Simulation summary

diamond cubic silicon (Fd3̄m), substitutional germanium atom complexed with a substitutional selenium atom, charge +1, spin 1/2, about C3v symmetry, nucleus: Si with 4 Si at 2.35 to 2.36 Å, 5.78 Å from the atom with the most spin, mean of 3 alike; DD-PBE0 on HSE06 geometries (remark: probably depends on the cell's size); site spin magnetisation (Voronoi-cell integration): 0.007 electrons